O14 P5 Sb1 in Pnma, N incorporated on the O sublattice, site 8d at 0.12 0.5 0.68 by r²SCAN with HSE06 band edges → transition level above valence band (0/-1) 1.17 eV, transition level below conduction band (0/-1) 5.15 eV
CuAu-ordered InAlAs2 in P-4m2, As on Al's site by hybrid DFT (HSE06) → transition level above valence band (+2/+1) 0.39 eV, transition level below conduction band (+2/+1) 1.14 eV, transition level above valence band (+1/0) 0.79 eV, transition level below conduction band (+1/0) 0.74 eV